Task: estimate the PBEsol result for B incorporated on the N sublattice (B_N) (site 2 of 3) in trigonal Nb5WC3N3 (P3m1, No. 156) (1 in 12).
Answer: substitution energy 2.33 eV

Q: What does HSE06 give for a neutral Mo-on-Se antisite in a sheet of Mo2SeTe3 (36-atom cell) (remark: doubtful)?
A: The work function is 4.44 eV.